DFT results

## low-cristobalite SiO2(101) (single-silanol coverage: 4.9 nm⁻²), band of the rock of CH2 bonded to C and Mo (one mode per cell) at the reacting site after the step O-MoCl4* + AlEt3 → O-MoEtCl3* + AlEt2Cl (earlier: MoCl5 binds at O-H and loses Cl as HCl), supercell cross-section 1.6 nm²
PBEsol results
remark: such values missed their lab check in r2SCAN+rVV10; another conformer than in r2SCAN+rVV10; the product may have lower forms
harmonic wavenumber: 667 cm-1

## wurtzite GaN in P63mc, No. 186, calcium-fluorine pair (Ca_Ga–F_i), charge -2, Cs symmetry, local vibrational mode: the 2nd highest of 8 found about its light atoms, mostly of atoms other than the defect's F
PBEsol at r2SCAN's lattice results
remark: further local modes may be missing
harmonic wavenumber: 770 cm-1

## clean Si(111)-2×2 with adatoms, band of the antisymmetric As-H stretch of AsH2 bonded to Si (one mode per cell) at the reacting site after the step AsH3(g) → AsH2* + H* (at an adatom and the nearest rest atom (bare Si and bare Si)), 1.5 nm² cell
PBEsol results
remark: the product may have lower forms
harmonic wavenumber: 2115 cm-1

## 4H-SiC in P63mc, No. 186, arsenic-nitrogen pair (As_Si–N_i), 4H polytype, charge +1, C1 symmetry, local vibrational mode: the highest of 4, mainly a stretch of C-N
r2SCAN results
harmonic wavenumber: 1395 cm-1
harmonic wavenumber (¹⁵N in place of ¹⁴N at the defect's N): 1374 cm-1
harmonic wavenumber (¹³C in place of ¹²C at a C 1.35 Å from the defect's N): 1367 cm-1

## β-Si3N4(0001) functionalized with NH2 at 6.0/nm² and NH at 6.0/nm², band of the antisymmetric deformation of CH3 bonded to O (4 modes per cell) at the reacting site after the step N-H* + Si(nPr)(OMe)3 → N-Si(nPr)(OMe)2* + MeOH, supercell cross-section 1.5 nm²
rev-vdW-DF2 results
remark: such values missed their lab check in r2SCAN+rVV10; the product may have lower forms
harmonic wavenumber (intensity-weighted mean): 1442 cm-1

## clean alpha-Al2O3 (0001), band of the symmetric Mo-F stretch of F bonded to Mo (mixed with the Al-O stretch of O bonded to three Al and Mo; one mode per cell) at the reacting site after the step MoF6 → MoF5* + F*, supercell cross-section 1.4 nm²
rev-vdW-DF2 results
remark: such values missed their lab check in r2SCAN+rVV10; the product may have lower forms; less sure, as it couples to atoms that were held
harmonic wavenumber: 682 cm-1

## wurtzite AlN in P63mc, No. 186, scandium-nitrogen pair (Sc_Al–N_i), charge -3, Cs symmetry, local vibrational mode: the 2nd highest of 3, mostly of atoms other than the defect's N
RPBE at r2SCAN's lattice results
harmonic wavenumber (72-site cell, one k-point): 1025 cm-1

## Ru(0001), with a quarter layer of O in hcp hollows (2×2), band of the C-C stretch of CH bonded to two C and two Ru (mixed with the bend of CH bonded to two C and two Ru; C-C stretch of CH bonded to two C and Ru; one mode per cell) at the reacting site after the step RuCp2 → C10H9Ru* + H* (RuCp2 dissociates at a C-H bond of a ring), supercell cross-section 1.0 nm²
rev-vdW-DF2 results
remark: such values missed their lab check in r2SCAN+rVV10; the product may have lower forms
harmonic wavenumber: 947 cm-1

## clean (110) surface of molybdenum, loss peak (mostly the antisymmetric C-H stretch of CH3 bonded to Si) in the infrared difference spectrum (after less before, reacting groups only, field normal to the surface, 20 cm-1 line width) of the step Cl* + SiMe3* → SiMe3Cl (earlier: SiMe3Cl dissociates at its bond to Cl), supercell cross-section 1.1 nm²
r2SCAN+rVV10 results
remark: such values missed their lab check in r2SCAN+rVV10; the product may have lower forms
harmonic wavenumber: 3083 cm-1

## ordered Hf0.5Zr0.5O2 in Pc, No. 7, gallium-nitrogen pair (Ga_Hf–N_O), polar orthorhombic phase, Hf and Zr in alternate (001) planes, charge +3, at a 3-fold site of O, C1 symmetry, local vibrational mode: the highest of 2 found about its light atoms
HSE06 at r2SCAN's lattice results
remark: its lab check passed, but had no case like this; further local modes may be missing
harmonic wavenumber: 1323 cm-1

## hydroxylated monoclinic HfO2(-111), with 2.3 terminal OH and 2.3 bridging OH per nm², band of the Si-O stretch of O bonded to Hf and Si (one mode per cell) at the reacting site after the step O-H* + SiH3(NSi2H6) → O-SiH3* + disilazane, 1.3 nm² cell
PBEsol results
remark: such values missed their lab check in r2SCAN+rVV10; the product may have lower forms
harmonic wavenumber: 847 cm-1

## amorphous InGaZnO4 with 6.9 OH per nm², band of the O-C stretch of CH bonded to two C and O (mixed with the C-C stretch of CH3 bonded to C; one mode per cell) at the reacting site after the step O-AlMe(OiPr)* + H2O → O-Al(OH)(OiPr)* + CH4 (earlier: AlMe2(OiPr) monomer binds at O-H and loses Me as CH4), 1.2 nm² cell
rev-vdW-DF2 results
remark: such values missed their lab check in r2SCAN+rVV10; one small patch, and a learned potential made the glass; the product may have lower forms
harmonic wavenumber: 922 cm-1